First-principles data

With r2SCAN+rVV10, we obtain for a neutral Si atom on Ga's site in H-terminated GaN(0001) (three out of four top-layer atoms carry H, 1.05 nm² simulation cell) (remark: the polar slab has an unscreened field; the reference has a trapped carrier, so it depends on that one's depth) a mean length of the Si atom's bonds to the host (in the top atomic layer (a covered site)) of 1.78 Å, a mean length of the Si atom's bonds to the host (in the top atomic layer (a threefold site)) of 1.78 Å, a ⟨d(Si–host)⟩ for Si in atomic layer 3 of 1.77 angstrom and a mean length of the Si atom's bonds to the host (in the fifth atomic layer) of 1.78 Å.